Cl-covered Ge(001)-2×1, reaction H2(g) + Cl* → H* + HCl(g) (exchange with a surface group; the two bonds swap partners) at a surface Ge atom, periodic surface cell, 2.56 nm² / HSE06-D3(BJ)//r2SCAN+rVV10 (remark: not checked against measurements) / energy barrier measured from the adsorbed state: 1.72 eV / relative energy of the transition state (zero = separated reactants): 1.67 eV / activation energy of the reverse reaction starting from the adsorbed products: 1.28 eV